Simulation summary

Within HSEsol, AsBaO$_{4}$Tl (No. 19) is found to have a magnetic moment per atom of 0.00 μB per atom.

Within DFT-r2SCAN, MnS$_{4}$Sn$_{3}$ (No. 31) is found to have a magnetic moment per atom of 0.00 μB per atom.

Within r2SCAN+U, F$_{6}$LiMnV (No. 150) is found to have a magnetic moment per atom of 0.33 μB per atom.

AsLiNa$_{2}$ (No. 63) was studied in r2SCAN+rVV10, where its magnetic moment per atom equals 0.00 μB per atom.

Within DFT-HSE06, GeHfO$_{5}$Sr (No. 15) is found to have a magnetic moment per atom of 0.00 μB per atom.

BrSe$_{2}$Tl$_{5}$ (No. 140) was studied in DFT-r2SCAN, where its magnetic moment per atom equals 0.00 μB per atom.

Fe$_{3}$Te (No. 71) was studied in r2SCAN+rVV10 (remark: the magnetic order is undecided), where its magnetic moment per atom equals 2.03 μB per atom.

Within DFT-r2SCAN, PbZrO4 (P-421m) is found to have a magnetic moment per atom of 0.00 μB per atom.